Calculations on KNaTl2I4 (P2/m) with r2SCAN+rVV10 yield a calculated band gap of 3.11 eV. Calculations on AlAgCu2 (#59) with r2SCAN meta-GGA yield an interband ε2 (3 eV) of 11 and an interband ε2 (5 eV) of 4.7.